Computed values

With LDA, we obtain for Ag2CuNi [Cmmm] (1 + 1 superlattice) a density of electronic states g(E) within roughly 0.4 eV on either side of the Fermi level of 0.674 states/eV per atom. With r²SCAN, we obtain for ScInTe2 [P-6m2] (2 + 2 superlattice) a density of electronic states g(E) within roughly 0.4 eV on either side of the Fermi level of 0.281 states/eV per atom. Calculations on Ti4CdAu [P4/mmm] (1 + 1 superlattice) with PBEsol yield a density of electronic states g(E) within roughly 0.4 eV on either side of the Fermi level of 0.829 states/eV per atom, a shear modulus (VRH average) of 46.49 GPa, a Young's modulus (Voigt–Reuss–Hill average) of 123.2 GPa, an isotropic Poisson ratio (VRH) of 0.325, a vL (polycrystal) of 4.710 km s⁻¹ and a S-wave velocity of the polycrystalline material of 2.396 km s⁻¹. Calculations on V3Mo3Sn2 [R-3] (2 + 2 superlattice) with HLE17 yield a density of electronic states g(E) within roughly 0.4 eV on either side of the Fermi level of 0.751 states/eV per atom. With HSE06, we obtain for Cu3Au-type Ni3Mn a density of electronic states g(E) within roughly 0.4 eV on either side of the Fermi level of 0.299 states/eV per atom, a spin polarization around the Fermi energy of -29.39 % and a maximum site-projected spin moment of 3.840 Bohr magnetons. Experiment gives it an ordered moment of 3.18 μB (for Mn, ordered alloy, average Mn moment). With LDA, we obtain for B2 RuAl [Pm-3m] a density of electronic states g(E) within roughly 0.4 eV on either side of the Fermi level of 0.768 states/eV per atom. Calculations on CrRu2Zn2 [I4/mmm] with PBEsol yield a density of electronic states g(E) within roughly 0.4 eV on either side of the Fermi level of 0.775 states/eV per atom. With PBEsol, we obtain for MnRuAs2P2 [P2/m] (1 + 1 superlattice) a density of electronic states g(E) within roughly 0.4 eV on either side of the Fermi level of 0.378 states/eV per atom, a spin polarization around the Fermi energy of -54.92 % and a maximum site-projected spin moment of 1.032 Bohr magnetons. With mBEEF, we obtain for TiCo2AsP [P-3m1] (2 + 2 superlattice) (remark: doubtful: the average over energy may be far from the value at the Fermi level itself, and can even change the other way) a density of electronic states g(E) within roughly 0.4 eV on either side of the Fermi level of 0.725 states/eV per atom. With optB88-vdW, we obtain for hcp Ru [P63/mmc] a density of electronic states g(E) within roughly 0.4 eV on either side of the Fermi level of 0.868 states/eV per atom. With LDA, we obtain for TiNi2Si2 [I4/mmm] a density of electronic states g(E) within roughly 0.4 eV on either side of the Fermi level of 0.689 states/eV per atom. Calculations on Ti6HfAl [P-3m1] (2 + 2 superlattice) with AM05 yield a density of electronic states g(E) within roughly 0.4 eV on either side of the Fermi level of 1.183 states/eV per atom. With r²SCAN, we obtain for CaLaTeSe [P4/mmm] (3 + 3 superlattice) a density of electronic states g(E) within roughly 0.4 eV on either side of the Fermi level of 0.395 states/eV per atom. With PBEsol, we obtain for Ru6Co4CuNi [P3m1] (1 + 1 superlattice) a density of electronic states g(E) within roughly 0.4 eV on either side of the Fermi level of 0.952 states/eV per atom, a spin polarization around the Fermi energy of -25.28 % and a maximum site-projected spin moment of 1.756 Bohr magnetons. Calculations on PtPdNiGa [Pmmm] with HISS yield a density of electronic states g(E) within roughly 0.4 eV on either side of the Fermi level of 0.181 states/eV per atom, a spin polarization around the Fermi energy of -10.23 % and a maximum site-projected spin moment of 0.938 Bohr magnetons. Calculations on AuSF [C2/m] with HSE06+D3(BJ) yield a density of electronic states g(E) within roughly 0.4 eV on either side of the Fermi level of 0.393 states/eV per atom.